Relaxed structures from a DFT study of interstitial H near the interface of HfO2/SiO2 on Si(001)

They can include metastable forms and reference structures, such as a clean host or a free molecule. Learned potentials proposed many of the starting structures, and made any amorphous part.

A periodic cell (H9Hf66O260Si244, net moment 1 μB), relaxed in HSE06:
579
Lattice="10.8885 10.8885 0 -10.8885 10.8885 0 1.0762 -0.3654 37.9438" pbc="T T T"
O -2.565 8.11 0.207
O -8.033 13.613 0.154
O 2.856 13.613 0.153
O -2.567 18.999 0.208
Si -1.423 9.262 0.261
Si -6.855 14.735 0.287
Si 4.034 14.735 0.287
Si -1.423 20.151 0.262
Si 1.597 1.726 0.419
Si 2.009 7.051 0.369
Si -6.782 9.387 0.424
Si 4.107 9.387 0.423
Si 1.598 12.614 0.419
Si 2.008 17.938 0.371
Si -3.684 6.97 0.494
Si -3.684 17.859 0.495
Si -1.71 3.569 0.615
Si -3.381 12.681 0.577
Si 7.508 12.68 0.576
Si -1.71 14.458 0.617
Si 0.247 8.145 1.54
Si 0.245 19.033 1.542
Si -8.059 10.94 1.617
Si 2.83 10.939 1.618
Si 3.027 5.459 1.713
Si -5.252 8.19 1.742
Si 5.636 8.191 1.743
Si -2.404 10.9 1.712
Si 8.484 10.9 1.712
Si -5.216 13.666 1.657
Si 5.673 13.665 1.657
Si 3.028 16.346 1.714
Si -2.577 5.382 1.795
Si -2.578 16.271 1.798
Si 0.102 2.76 1.852
Si 0.103 13.647 1.853
Si -1.099 6.791 2.984
Si -9.361 9.532 2.992
Si 1.528 9.531 2.991
Si -3.854 9.568 3.041
Si 7.033 9.569 3.042
Si -6.618 12.265 2.972
Si 4.272 12.264 2.973
Si -1.101 17.681 2.99
Si 1.559 4.158 3.061
Si -6.546 6.798 3.12
Si 4.341 6.799 3.12
Si 1.56 15.045 3.062
Si -1.105 1.29 3.186
Si -3.964 4.105 3.151
Si -1.104 12.177 3.187
Si -3.965 14.995 3.153
Si -2.542 2.706 4.428
Si 0.21 5.488 4.43
Si -7.978 8.189 4.375
Si -2.48 8.159 4.357
Si 2.91 8.189 4.377
Si -5.26 10.914 4.372
Si 5.629 10.914 4.376
Si -7.962 13.627 4.367
Si -2.542 13.594 4.426
Si 2.928 13.625 4.369
Si 0.212 16.375 4.431
Si -2.484 19.051 4.362
Si -5.245 5.464 4.527
Si -10.633 10.834 4.487
Si 0.257 10.832 4.487
Si -5.248 16.354 4.528
Si -6.604 9.543 5.746
Si 4.282 9.543 5.75
Si -1.159 4.091 5.76
Si 4.247 4.081 5.791
Si -3.827 6.831 5.788
Si 1.563 6.845 5.768
Si 7.054 6.835 5.792
Si -1.153 9.491 5.782
Si -9.285 12.26 5.775
Si -3.911 12.251 5.766
Si 1.606 12.257 5.775
Si 6.979 12.251 5.769
Si -1.159 14.978 5.759
Si 4.251 14.967 5.791
Si 1.566 17.733 5.766
Si -1.155 20.385 5.784
Si 0.21 2.729 7.116
Si 2.903 5.471 7.12
Si -5.222 8.191 7.113
Si 5.657 8.19 7.124
Si -7.938 10.907 7.144
Si -2.531 10.88 7.092
Si 8.359 10.885 7.099
Si -5.256 13.616 7.125
Si 0.21 13.614 7.113
Si 5.635 13.616 7.13
Si -2.5 16.336 7.15
Si 2.909 16.36 7.117
Si -2.497 5.445 7.155
Si 0.205 8.158 7.156
Si 2.95 10.905 7.151
Si 0.204 19.046 7.151
Si -1.179 12.244 8.446
Si -1.176 1.364 8.456
Si -3.892 4.078 8.488
Si 1.555 4.114 8.475
Si -6.585 6.81 8.459
Si -1.147 6.806 8.526
Si 4.284 6.811 8.471
Si -9.319 9.531 8.479
Si -3.864 9.544 8.483
Si 1.568 9.531 8.489
Si 7.022 9.548 8.486
Si -6.578 12.267 8.509
Si 4.311 12.266 8.514
Si -3.896 14.971 8.479
Si 1.557 15.003 8.467
Si -1.149 17.696 8.519
Si 2.947 2.784 9.822
Si -5.245 5.45 9.842
Si 5.633 5.447 9.838
Si -7.921 8.183 9.821
Si 2.949 8.181 9.848
Si 0.157 10.873 9.809
Si 11.053 10.873 9.805
Si -2.547 13.586 9.823
Si 8.345 13.589 9.845
Si 2.946 13.676 9.819
Si 0.208 5.441 9.875
Si -2.527 8.178 9.863
Si 8.36 8.178 9.859
Si -5.198 10.909 9.851
Si 5.691 10.909 9.86
Si 0.208 16.33 9.861
Si 1.544 12.279 11.049
Si 1.557 1.376 11.056
Si -1.206 4.082 11.182
Si -3.905 6.816 11.202
Si 1.583 6.821 11.207
Si 6.967 6.822 11.189
Si -6.535 9.532 11.18
Si -1.19 9.542 11.248
Si 4.351 9.534 11.191
Si 9.704 9.542 11.236
Si -1.211 14.965 11.157
Si 4.309 15 11.249
Si 1.608 17.706 11.167
Si 4.307 4.108 11.254
Si -3.865 12.244 11.263
Si 7.027 12.236 11.282
Si 0.172 2.651 12.416
Si -7.928 10.967 12.384
Si 2.946 10.981 12.37
Si 0.162 13.557 12.418
Si -2.579 16.339 12.516
Si 0.243 19.064 12.51
Si -2.555 5.462 12.555
Si 2.963 5.519 12.599
Si -5.209 8.18 12.617
Si 0.212 8.176 12.56
Si 5.678 8.178 12.63
Si -5.222 13.611 12.629
Si 5.671 13.627 12.629
Si 2.958 16.41 12.588
Si 8.341 10.839 12.697
Si -2.563 10.854 12.681
Si 1.527 4.04 13.691
Si -9.227 9.595 13.725
Si 1.656 9.612 13.722
Si 1.495 14.969 13.695
Si -1.142 17.682 13.771
Si -1.164 6.817 13.909
Si -6.616 12.199 13.905
Si -1.111 12.22 13.909
Si 4.235 12.242 13.877
Si 9.79 12.21 13.916
Si -6.639 6.922 14.033
Si 4.252 6.925 14.047
Si -3.886 15.003 13.985
Si 7.007 15.011 14.004
Si -3.888 9.48 14.134
Si 6.983 9.488 14.146
Si 2.618 2.515 15.049
Si 0.038 5.179 15.045
Si 2.591 13.438 15.042
Si -0.008 16.12 15.045
Si 0.56 0.176 15.15
Si 0.554 11.084 15.143
Si -2.169 2.967 15.167
Si -7.614 8.776 15.201
Si 3.273 8.797 15.195
Si -5.796 10.402 15.21
Si 5.059 10.459 15.165
Si -2.175 13.87 15.162
Si 5.865 5.749 15.291
Si -5.036 5.765 15.297
Si -2.65 7.845 15.449
O 1.568 1.384 15.582
O -1.058 4.086 15.644
O 1.547 12.302 15.576
O -1.08 15.004 15.638
O 7.146 6.687 15.691
O -3.83 6.767 15.748
H 0.821 5.803 16.133
Si 7.535 8.202 16.145
H 0.771 16.752 16.13
O 3.043 3.331 16.389
O 3.036 14.229 16.388
O 0.317 10.267 16.547
O -2.725 13.103 16.496
O 8.168 13.086 16.499
H -5.518 10.833 16.61
H 5.341 10.901 16.561
O 0.322 21.14 16.556
O 5.142 5.408 16.712
O 2.498 8.682 16.667
O 5.132 16.281 16.708
O 2.496 19.548 16.672
O -1.979 8.098 16.936
O -1.976 18.994 17.017
H 6.507 8.703 17.097
Si 1.289 9.382 17.517
Si 1.297 20.26 17.525
Si 2.584 3.398 17.937
Si 2.582 14.283 17.938
O -4.419 14.433 17.912
O 6.47 14.422 17.905
O -0.847 5.932 17.985
Si -3.025 13.616 17.999
Si 7.864 13.608 17.998
O -0.836 16.822 18.019
O 1.067 4 18.066
Si 5.316 4.652 18.12
O 1.067 14.89 18.072
Si 5.316 15.531 18.116
Si -1.095 7.521 18.179
O 0.341 8.262 18.195
Si -1.078 18.406 18.234
O 0.353 19.153 18.229
O -1.667 3.492 18.473
O -1.665 14.381 18.478
O 3.822 4.225 18.61
Si -0.389 4.51 18.634
O -8.221 12.808 18.556
O 2.657 12.801 18.552
O 3.825 15.1 18.614
O -8.907 10.277 18.678
O 1.96 10.276 18.686
Si -0.385 15.393 18.651
O -3.408 12.392 18.956
O 7.485 12.388 18.961
O -4.945 5.566 19.289
O 5.943 5.578 19.294
Si -8.818 11.665 19.509
Si 2.059 11.665 19.513
O -1.86 7.767 19.617
O -1.847 18.638 19.669
O 0.566 1.277 19.882
O 0.558 12.171 19.89
O -4.223 10.09 19.974
O 6.683 10.081 19.984
O -0.18 4.741 20.207
O -0.174 15.613 20.225
Si -3.355 11.447 20.25
Si 7.544 11.443 20.256
O -1.764 11.155 20.457
O 9.136 11.154 20.461
Si -4.512 5.196 20.806
Si -4.509 16.089 20.81
O -7.951 11.502 20.856
O 2.928 11.502 20.858
Si -0.486 1.044 21.058
O -3.072 4.542 21.093
Si -0.5 11.931 21.06
O -3.068 15.439 21.093
Si -1.689 7.999 21.216
Hf -4.893 8.809 21.295
Hf 6 8.808 21.306
Si -1.688 18.886 21.262
O -5.616 15.066 21.441
O 5.268 15.066 21.442
O -4.518 6.67 21.5
O 6.374 6.672 21.51
O -0.531 8.957 21.616
O -3.823 12.116 21.634
O 7.074 12.111 21.639
O 3.248 5.782 21.675
O 3.24 16.669 21.677
O -0.542 19.859 21.655
Hf -1.177 4.478 21.823
Hf -1.179 15.361 21.837
O -0.849 2.427 21.898
O -6.737 8.246 21.879
O 4.154 8.247 21.888
O -0.859 13.311 21.906
O -3.037 8.567 22.031
O -1.574 6.585 22.06
O 7.847 8.564 22.064
O -1.565 17.473 22.102
O 2.846 3.171 22.173
Si 3.882 4.39 22.2
O 1.558 7.725 22.154
O 2.845 14.058 22.179
Si 3.879 15.28 22.201
O 1.556 18.62 22.158
O 0.181 0.302 22.336
O 0.159 11.181 22.338
Si 3.017 7.21 22.378
Si 3.015 18.1 22.376
O -5.467 10.27 22.579
O 5.415 10.274 22.581
Hf -7.756 11.949 22.77
Hf 3.132 11.945 22.773
Hf 0.698 9.253 23.132
Hf 0.707 20.149 23.147
O 0.386 4.822 23.15
O 0.384 15.706 23.158
Hf -3.313 6.649 23.321
O -8.283 9.983 23.284
O 2.595 9.98 23.283
Hf -3.318 17.534 23.341
Hf -4.312 11.753 23.525
Hf 6.578 11.752 23.527
O -6.003 12.838 23.574
O 4.888 12.839 23.575
O 1.589 1.842 23.731
O 1.584 12.725 23.726
O -4.42 5.026 23.829
O -4.425 15.909 23.834
O 3.837 4.619 23.854
O -2.036 4.882 23.944
O 3.837 15.509 23.855
Hf -0.449 1.565 23.951
O -5.008 7.624 24.045
Hf -0.453 12.447 23.956
O -2.485 12.885 24.009
O 8.407 12.889 24.005
O -2.039 15.765 23.96
O 3.349 18.121 24.048
O 3.346 7.23 24.05
O 5.875 7.622 24.056
Hf -6.442 9.213 24.132
Hf 4.441 9.213 24.132
Hf 1.841 3.851 24.182
Hf 1.841 14.735 24.184
Hf -0.467 6.05 24.73
O 0.571 7.846 24.663
O -0.249 10.627 24.737
O 10.642 10.633 24.736
Hf -0.467 16.939 24.733
O 0.573 18.736 24.67
O -2.165 7.454 24.781
O -2.165 18.343 24.793
O -4.668 10.171 24.896
O 6.22 10.171 24.896
Hf 5.037 5.932 24.999
Hf -3.394 14.509 25.024
Hf 7.498 14.513 25.017
Hf 5.041 16.824 24.994
O -7.175 11.234 25.079
O 3.713 11.233 25.073
O 0.113 3.082 25.262
O 0.115 13.966 25.265
O 1.371 5.502 25.459
O -4.32 12.581 25.529
O 6.573 12.582 25.528
O 1.373 16.39 25.46
Hf -6.358 13.091 25.711
Hf 4.535 13.093 25.709
O 2.71 3.026 25.898
O 2.712 13.91 25.897
O -5.309 14.911 25.942
O 5.584 14.912 25.934
Hf 2.153 7.333 26.015
O -7.18 8.789 26.031
O 3.706 8.79 26.031
Hf 2.156 18.22 26.016
O -4.194 6.285 26.333
O 6.695 6.282 26.335
O 3.749 6.041 26.514
O -2.28 9.78 26.521
O 8.611 9.782 26.524
O 3.753 16.928 26.512
O -1.106 6.011 26.606
O -1.101 16.899 26.611
Hf -2.589 7.594 26.782
Hf 8.3 7.594 26.79
Hf -0.362 10.441 26.792
Hf 10.529 10.444 26.793
Hf -4.061 10.658 26.756
Hf 6.829 10.658 26.756
O 1.459 0.788 26.863
O -2.905 3.769 26.913
O 1.28 9.135 26.876
Hf -7.868 10.484 26.919
Hf 3.02 10.486 26.916
O 1.456 11.675 26.861
O -2.907 14.655 26.918
O 1.281 20.024 26.878
O -0.959 1.471 27.047
O -0.961 12.357 27.047
Hf 0.936 2.726 27.164
Hf 0.935 13.612 27.166
O -6.199 11.806 27.355
O 4.691 11.804 27.351
O -4.384 8.84 27.565
O 6.507 8.839 27.565
Hf -4.38 4.932 27.899
Hf -4.38 15.82 27.904
O -0.914 7.946 28.02
O -0.915 18.834 28.027
O 1.939 6.914 28.07
O 1.943 17.803 28.07
O -0.504 3.928 28.204
O -3.63 12.041 28.185
O 7.26 12.042 28.184
O -0.504 14.813 28.207
O 2.239 3.799 28.325
O 2.239 14.687 28.324
Hf -2.018 13.398 28.385
Hf 8.871 13.401 28.383
Hf 3.377 5.482 28.498
O -2.865 6.188 28.547
O -5.983 14.586 28.48
O 4.907 14.584 28.472
Hf 3.379 16.369 28.496
O -2.864 17.074 28.551
Hf -0.933 5.872 28.747
O -5.672 6.412 28.849
O 5.215 6.414 28.85
Hf -0.932 16.757 28.75
O -8.116 9.729 28.88
O 2.772 9.73 28.878
O -0.268 10.34 28.871
O 10.621 10.34 28.87
Hf 0.831 8.523 28.978
Hf 0.831 19.41 28.979
Hf -5.296 12.782 29.206
Hf 5.593 12.783 29.203
O 0.92 1.881 29.363
Hf -5.121 8.349 29.394
Hf 5.767 8.351 29.394
O 0.92 12.768 29.362
O -3.592 14.365 29.415
O 7.296 14.367 29.412
O -5.485 10.5 29.654
O 5.402 10.5 29.652
O -7.161 12.41 29.904
O 3.728 12.41 29.901
O 0.174 6.948 30.112
O 0.178 17.833 30.113
Hf 2.354 2.984 30.206
Hf 2.354 13.872 30.206
O -1.623 12.769 30.272
O 9.265 12.77 30.269
O 2.892 5.118 30.38
O -3.511 8.229 30.379
O 7.376 8.229 30.379
O 2.895 16.005 30.379
Hf -7.28 10.381 30.529
Hf 3.607 10.381 30.527
Hf 0.002 11.384 30.585
Hf 10.89 11.385 30.585
O -1.346 4.655 30.764
O -1.346 15.543 30.765
O -6.471 8.498 30.902
O 4.416 8.499 30.901
O 0.903 9.368 30.884
O 0.9 20.256 30.885
O -5.034 13.388 31.249
O 5.854 13.39 31.246
Hf -2.961 14.138 31.403
Hf 7.927 14.139 31.401
O 1.94 0.856 31.607
O 1.942 11.746 31.607
O 1.065 3.695 31.669
O 1.065 14.584 31.669
Si -3.172 8.418 31.945
Si 7.716 8.418 31.944
Si -0.303 4.503 31.976
Si -0.303 15.391 31.978
O 3.512 3.398 32.063
O -3.815 4.929 32.093
Hf 0.274 7.872 32.141
O 3.512 14.285 32.064
O -3.815 15.817 32.095
Hf 0.274 18.76 32.141
O -1.714 7.855 32.197
O -1.714 18.743 32.196
O 2.403 7.223 32.26
O -3.419 9.961 32.33
O 7.47 9.961 32.328
O -1.007 10.993 32.28
O 9.881 10.995 32.279
O 2.403 18.111 32.26
Hf 2.519 5.197 32.462
Si -6.061 13.491 32.515
Si 4.828 13.492 32.514
Hf 2.52 16.085 32.461
O 0.357 5.821 32.617
O -3.068 12.604 32.638
O 7.819 12.605 32.636
O 0.358 16.709 32.618
O -7.679 9.848 32.702
O 3.209 9.849 32.701
O -4.375 7.598 32.762
O 6.513 7.598 32.762
Si -2.473 11.145 32.932
Si 8.414 11.146 32.931
O -6.644 12.013 32.879
O 4.247 12.013 32.878
O 4.736 5.964 32.953
Hf -6.828 7.964 32.963
Hf 4.06 7.964 32.963
Si -8.152 11.369 32.996
Si 2.738 11.37 32.995
O 4.736 16.852 32.952
O -1.106 3.599 33.092
Si -4.505 5.949 33.101
Si 6.384 5.949 33.102
O -1.105 14.486 33.093
O 0.296 8.717 33.934
O -5.461 14.195 33.855
O 5.428 14.196 33.855
O 0.295 19.605 33.935
O 1.917 0.785 34.315
O 1.918 11.675 34.314
O 2.444 5.22 34.422
O 2.445 16.108 34.421
O -3.698 5.847 34.514
O -3.699 16.736 34.516
O -2.62 10.964 34.554
O 8.268 10.964 34.553
Si -0.898 3.44 34.749
O 3.421 7.634 34.819
Si -0.897 14.328 34.751
O 3.422 18.522 34.819
O 0.625 2.884 35.098
O 0.625 13.773 35.1
O 3.486 2.524 35.341
O -1.258 4.909 35.303
O -1.625 7.46 35.253
O -2.089 13.395 35.27
O 3.487 13.413 35.341
O 8.799 13.395 35.269
O -1.259 15.797 35.304
O -1.625 18.348 35.254
Si 2.45 6.471 35.44
Si -0.134 8.138 35.367
Si -5.778 13.675 35.382
Si 5.11 13.676 35.382
Si 2.45 17.358 35.44
Si -0.133 19.026 35.367
Si 1.956 1.948 35.455
Si -2.404 6.061 35.484
O -4.684 12.459 35.522
O 6.205 12.459 35.521
Si 1.956 12.837 35.455
Si -2.405 16.949 35.485
Si -3.072 12.134 35.568
Si 7.816 12.135 35.567
O 0.944 6.993 35.731
O 0.944 17.881 35.73
O -0.087 9.216 36.611
O -5.456 14.676 36.628
O 5.433 14.677 36.628
O -0.086 20.104 36.612
O 1.87 1.25 36.913
O 2.872 5.905 36.904
O 1.872 12.138 36.913
O 2.872 16.793 36.905
O -3.031 6.001 36.979
O -3.031 16.89 36.981
O -2.741 11.68 37.071
O 8.148 11.68 37.069
H -0.156 3.626 37.228
H -5.061 9.594 37.156
H 5.829 9.596 37.157
H -0.156 14.516 37.23
O -6.792 7.892 37.897
O 4.099 7.893 37.895
